{"compound": "gaseous Se(SiMe3)Cl", "system": "name: chloro(trimethylsilyl)selenium", "method": "binary-encounter-Bethe (BEB) theory on G0W0 levels//ωB97X-D3(BJ)", "remark": "not checked against measurements", "σ_ion (total, electron impact, 10 eV) [Å²]": 0.297, "σ_ion (total, electron impact, 12 eV) [Å²]": 1.18, "σ_ion (total, electron impact, 15 eV) [Å²]": 3.69, "σ_ion (total, electron impact, 20 eV) [Å²]": 8.89, "σ_ion (total, electron impact, 30 eV) [Å²]": 15.7, "σ_ion (total, electron impact, 50 eV) [Å²]": 20.5}
{"compound": "gaseous InH2Me", "system": "name: dihydrido(methyl)indium", "method": "binary-encounter-Bethe (BEB) theory on G0W0 levels//ωB97X-D3(BJ)", "remark": "not checked against measurements", "σ_ion (total, electron impact, 10 eV) [Å²]": 0.00995, "σ_ion (total, electron impact, 12 eV) [Å²]": 0.550, "σ_ion (total, electron impact, 15 eV) [Å²]": 1.59, "σ_ion (total, electron impact, 20 eV) [Å²]": 3.60, "σ_ion (total, electron impact, 30 eV) [Å²]": 6.21, "σ_ion (total, electron impact, 50 eV) [Å²]": 8.28}
{"compound": "gaseous MoHCl", "system": "name: chlorohydridomolybdenum", "method": "binary-encounter-Bethe (BEB) theory on G0W0 levels//ωB97X-D3(BJ)", "remark": "not checked against measurements", "σ_ion (total, electron impact, 10 eV) [Å²]": 0.265, "σ_ion (total, electron impact, 12 eV) [Å²]": 0.985, "σ_ion (total, electron impact, 15 eV) [Å²]": 2.89, "σ_ion (total, electron impact, 20 eV) [Å²]": 5.44, "σ_ion (total, electron impact, 30 eV) [Å²]": 8.33, "σ_ion (total, electron impact, 50 eV) [Å²]": 10.2}
{"compound": "gaseous Ti(NHtBu)(OMe)3", "system": "name: (tert-butylamido)trimethoxotitanium", "method": "binary-encounter-Bethe (BEB) theory on Hartree-Fock orbitals with an ωB97M-V threshold", "remark": "not checked against measurements", "σ_ion (total, electron impact, 10 eV) [Å²]": 0.299, "σ_ion (total, electron impact, 12 eV) [Å²]": 0.663, "σ_ion (total, electron impact, 15 eV) [Å²]": 2.71, "σ_ion (total, electron impact, 20 eV) [Å²]": 8.30, "σ_ion (total, electron impact, 30 eV) [Å²]": 17.5, "σ_ion (total, electron impact, 50 eV) [Å²]": 25.9}